According to the study of a defect (r²SCAN, against HSE06's band edges), a H interstitial defect in Ti6Ga2O (Fm-3m, no. 225) has a ΔH_f of the defect at E_F = E_VBM + E_g/2 in its most favorable growth limit of -0.13 eV.

According to the study of a defect (r²SCAN, against HSE06's band edges), a Na interstitial defect in chalcopyrite Ga0.5Al0.5N has a ΔH_f of the defect at E_F = E_VBM + E_g/2 in its most favorable growth limit of 4.80 eV and a Na_i formation energy (E_F at midgap, elemental Na reference) of 4.66 eV.